DFT results

amorphous InGaZnO4 of low density (5.53 g/cm³), O atom (bonded to 3 In and 1 Zn; 3.80 Å from the defect) at an O vacancy holding one H (charge -1; as H on metal; the missing O was bonded to 4 In; nearest metals In at 1.9 Å, In at 2.0 Å, In at 2.5 Å, In at 2.7 Å and Ga at 3.6 Å) / LAK on r²SCAN geometries (remark: such values missed their lab check; a learned potential made the glass; metals trap two of the electrons, and in HSE06 such forms are almost never as stable as charge +1; includes a lasting rearrangement of the glass) / quadrupole coupling C_Q of ¹⁷O: -1.30 MHz